| Formula | Symmetry | Case | Theory | Result |
|---|---|---|---|---|
| Mo | Im-3m | substitutional Os on the Mo site at the 1/2⟨111⟩ screw dislocation, b = 1/2⟨111⟩, line direction ⟨111⟩, defect spacing of 8.1 Å along the line | PBEsol | distance from Os to its nearest atom (in the bulk) 2.71 Å; Löwdin charge of Os (in the bulk) 0.21 e |
| Ir | Fm-3m | Os on Ir's site at the 1/2⟨110⟩ edge dislocation, Burgers vector 1/2⟨110⟩, line along ⟨112⟩, glide plane (111), one defect per 9.4 Å of line | PBEsol | distance from Os to its nearest atom (at the core) 2.59 Å; Löwdin charge of Os (at the core) 0.21 e; distance of its best site from the core's centre 1.3 Å; excess Voronoi volume of its best site in the clean core 5.8 % |